Simulation summary

Task: estimate the ωB97X-D3(BJ) result for the saddle point for the gas-phase AlH(CH3)2 + H2O2 → Al(CH3)2(OOH) + H2 protonolysis reaction (reaction path with spin multiplicity 1).
Answer: forming H–H bond length 1.09 Å and Mayer bond order of the nascent H–H bond 0.40

Q: What does ωB97X-D3(BJ) give for the transition state of the gas-phase protolysis SiH2Cl2 + HCOOH → SiHCl2OCHO + H2 (singlet path)?
A: The forming H–H bond length is 1.02 Å and the Mayer bond order of the nascent H–H bond is 0.40.

Q: What does ωB97X-D3(BJ) give for the transition state of the gas-phase oxidative addition CoCp(CO) + H2 → CoH2Cp(CO) (step 2 of 2 on the singlet surface)?
A: The bond length d_H–H of the cleaving bond is 1.25 Å, the H–H Mayer bond order (breaking bond) is 0.21, the separation of the cobalt and hydrogen atoms between which the reaction forms a bond is 1.46 Å and the Mayer bond order of the Co–H bond formed in the reaction is 0.67.

Q: What does ωB97X-D3(BJ) give for an intermediate of the gas-phase oxidative addition RhCp + H2 → RhH2Cp (multiplicity = 3, bonds present: both old and new)?
A: The bond length d_H–H of the cleaving bond is 0.86 Å, the H–H Mayer bond order (breaking bond) is 0.65, the Rh–H bond length (shorter bond formed by the reaction) is 1.72 Å, the Mayer bond order (MBO) of the shorter Rh–H bond made in the reaction is 0.35, the Rh···H separation for the longer bond made in the reaction is 1.77 Å and the bond order from Mayer analysis of the longer Rh–H bond formed on going from reactants to products is 0.36.

Task: estimate the ωB97X-D3(BJ) result for an intermediate of the gas-phase oxidative addition Mo(CH2CHCH2)Cp(CO) + H2 → MoH2(CH2CHCH2)Cp(CO) (singlet, with both the reactant and the product bonds).
Answer: bond length d_H–H of the cleaving bond 0.94 Å, H–H Mayer bond order (breaking bond) 0.48 and separation of the molybdenum and hydrogen atoms between which the reaction forms a bond 1.76 Å

Q: What does ωB97X-D3(BJ) give for the transition state of the gas-phase oxidative addition Ir(Me-amd)(CO)2 + H2 → IrH2(Me-amd)(CO)2 (singlet path; Me-amd: N,N'-dimethylacetamidinate)?
A: The breaking-bond distance r(H–H) is 0.87 Å, the H-H Mayer bond order (breaking bond) is 0.67, the Ir-H distance (shorter forming bond) is 1.79 Å, the Ir-H Mayer bond order (shorter forming bond) is 0.33, the Ir-H distance (longer forming bond) is 1.87 Å and the Ir-H Mayer bond order (longer forming bond) is 0.28.

Q: What does ωB97X-D3(BJ) give for an oxidative-addition intermediate for RhCl(PF3)2(g) + H2(g) → RhH2Cl(PF3)2(g) (singlet, with both the reactant and the product bonds)?
A: The bond length d_H–H of the cleaving bond is 0.81 Å, the H–H Mayer bond order (breaking bond) is 0.74, the Rh–H bond length (shorter bond formed by the reaction) is 1.82 Å, the Mayer bond order (MBO) of the shorter Rh–H bond made in the reaction is 0.25, the Rh···H separation for the longer bond made in the reaction is 1.83 Å and the bond order from Mayer analysis of the longer Rh–H bond formed on going from reactants to products is 0.25.

Task: estimate the ωB97X-D3(BJ) result for the transition state of the gas-phase oxidative addition MoBr4 + H2 → MoH2Br4 (singlet path).
Answer: breaking-bond distance r(H–H) 2.55 Å, H-H Mayer bond order (breaking bond) 0.00, length of the developing molybdenum–hydrogen bond 1.63 Å and MBO of the forming Mo–H bond 0.88

Task: estimate the ωB97X-V result for an oxidative-addition intermediate for Ni(CO)3(g) + H2(g) → NiH2(CO)3(g) (singlet, with both the reactant and the product bonds).
Answer: bond length d_H–H of the cleaving bond 0.82 Å, H–H Mayer bond order (breaking bond) 0.73, Ni–H bond length (shorter bond formed by the reaction) 1.70 Å, Mayer bond order (MBO) of the shorter Ni–H bond made in the reaction 0.26, Ni···H separation for the longer bond made in the reaction 1.71 Å and bond order from Mayer analysis of the longer Ni–H bond formed on going from reactants to products 0.25

Task: estimate the ωB97X-D3(BJ) result for the transition state of the gas-phase reaction MoH2Cp2 + C6H5OH → MoH(OC6H5)Cp2 + H2 (singlet path; second reactant: a molecular model of a phenolic hydroxyl; surface modeled: an oxidised carbon mask, or a resist).
Answer: forming H–H bond length 0.80 Å and Mayer bond order of the nascent H–H bond 0.76

Q: What does ωB97X-D3(BJ) give for the transition state of the gas-phase addition WOCl4 + H2 → WH(OH)Cl4 (singlet path)?
A: The breaking-bond distance r(H–H) is 1.14 Å, the H-H Mayer bond order (breaking bond) is 0.30, the length of the developing tungsten–hydrogen bond is 1.84 Å, the MBO of the forming W–H bond is 0.60, the length of the developing hydrogen–oxygen bond is 1.20 Å and the MBO of the forming H–O bond is 0.43.

Task: estimate the ωB97X-D3(BJ) result for the transition state of the gas-phase protolysis SiHCl3 + HN(CH3)2 → SiCl3N(CH3)2 + H2 (singlet path).
Answer: forming H–H bond length 1.04 Å and Mayer bond order of the nascent H–H bond 0.46

Q: What does ωB97X-D3(BJ) give for the transition state of the gas-phase protolysis SiH2Cl2 + (CH3)3CNH2 → SiHCl2NHC(CH3)3 + H2 (singlet path)?
A: The forming H–H bond length is 1.09 Å and the Mayer bond order of the nascent H–H bond is 0.44.

Q: What does ωB97X-D3(BJ) give for the gas-phase protolysis MoH2Cp2 + HCl → MoHCp2Cl + H2?
A: The new H-H bond length (product 2) is 0.76 Å and the Mayer bond order (MBO) of the H–H bond formed in the second product is 1.00.

Task: estimate the ωB97X-D3(BJ) result for the gas-phase silylation TS for AlH(CH3)2 + SiH2Cl2 → Al(SiHCl2)(CH3)2 + H2 (reaction path with spin multiplicity 1).
Answer: forming H–H bond length 1.10 Å and Mayer bond order of the nascent H–H bond 0.32

Q: What does ωB97X-D3(BJ) give for the gas-phase oxidative addition Mo(CH2CHCH2)Cp(CO) + H2 → MoH2(CH2CHCH2)Cp(CO)?
A: The H–H distance of the broken bond in the product is 2.91 Å, the product-state H–H bond order from Mayer analysis (bond broken in the reaction) is 0.00, the product Mo-H bond length (bond formed by the reaction) is 1.67 Å, the Mayer bond order of the product's new molybdenum–hydrogen bond is 0.77 and the q(Mo) (Hirshfeld, product) is 0.38 e.

Task: estimate the ωB97X-D3(BJ) result for the reactant complex of the gas-phase protolysis SiH3N(CH3)2 + HCl → SiH2ClN(CH3)2 + H2 (singlet).
Answer: hydrogen–hydrogen distance for the bond formed by the reaction 3.03 Å and H–H Mayer bond order (bond formed in the reaction) 0.00

Task: estimate the ωB97X-D3(BJ) result for the gas-phase oxidative addition Ru(chd)(CO)2 + H2 → RuH2(chd)(CO)2 (chd: 1,3-cyclohexadiene) (remark: a species has a lower, rearranged form; the path may end in a higher isomer of the product).
Answer: H–H distance of the broken bond in the product 3.19 Å, product-state H–H bond order from Mayer analysis (bond broken in the reaction) 0.00, Ru-H distance (shorter new bond in the product) 1.63 Å, Ru-H Mayer bond order (shorter new bond in the product) 0.74, Ru-H distance (longer new bond in the product) 1.65 Å and Ru-H Mayer bond order (longer new bond in the product) 0.78

Task: estimate the ωB97X-D3(BJ) result for the gas-phase abstraction Mo((CH3)3CN)2(N(CH3)2)2 + H → Mo(CH3C(CH2)(CH3)N)((CH3)3CN)(N(CH3)2)2 + H2.
Answer: new H-H bond length (product 2) 0.76 Å and Mayer bond order (MBO) of the H–H bond formed in the second product 1.00